Calculated properties

Fe7Ga (I4/mmm)
functional: r²SCAN
redness a* less yellowness b*: -0.4

fluorite-type CoSi2, wavelength: 633, thickness: 10
functional: GGA-PBEsol
redness a* less yellowness b*: 13.4

BaOsSi (P4/nmm)
functional: r²SCAN
redness a* less yellowness b*: 13.7

Au4InSb3 (Cmmm)
functional: r2SCAN+rVV10
redness a* less yellowness b*: 1.7

CsCl-type YSb
functional: r²SCAN
redness a* less yellowness b*: 1.8

Sc3IrO (Cmcm)
functional: r²SCAN
redness a* less yellowness b*: -8.8

Ta4Al3 (P6/mmm)
functional: r²SCAN
redness a* less yellowness b*: 2.5

ZrTa2C3 (P-3m1), wavelength: 633, thickness: 10
functional: GGA-PBEsol
redness a* less yellowness b*: 11.4

Mn6Ga2C (P4/mmm)
functional: r²SCAN
redness a* less yellowness b*: -6.0

CrGa2 (P4/mmm)
functional: r²SCAN
redness a* less yellowness b*: 6.5

Sc3Sn7 (Cmmm)
functional: r²SCAN
redness a* less yellowness b*: -1.0

Pt7InSb2 (I4/mmm)
functional: r2SCAN+rVV10
redness a* less yellowness b*: -3.9

Ca2Cu3Ga6 (R-3c)
functional: r²SCAN
redness a* less yellowness b*: 1.8

CaSc3Ni8 (R3m)
functional: r²SCAN
redness a* less yellowness b*: -7.2

PbHgSe (Cmme), wavelength: 633, thickness: 10
functional: r²SCAN
redness a* less yellowness b*: 6.4

La11Ru4Cd9 (Cmmm)
functional: r²SCAN
redness a* less yellowness b*: -4.6